Simulation summary

ordered Mg0.4Cd0.4Zn0.2S in Cm; r²SCAN; computed smallest valence-to-conduction band gap at the same k-point 2.587 eV